Compound  Space group  System  Theory  Volume [Å³/atom]
KInBrI  R3m  P = 1.5 GPa  PBEsol  35.7